First-principles data

When Ca₂Ag₂CuNi₇ (Pm) is calculated with r²SCAN, the density is 7.661 g/cm³, the mean distance to the nearest neighbour is 2.573 Å, the lattice constant a is 4.918 Å, the lattice constant b is 4.894 Å, the lattice constant c is 6.936 Å and the β of the conventional cell is 90.25 °. We ran r²SCAN on Ni₅PtAl₂ (I4/mmm) and found that its density is 9.613 g/cm³, its mean distance to the nearest neighbour is 2.534 Å, its lattice constant a is 5.068 Å, its lattice constant c is 7.298 Å, its mean distance from Ni to its 12 nearest neighbours is 2.549 Å and its mean distance from Pt to its 12 nearest neighbours is 2.549 Å.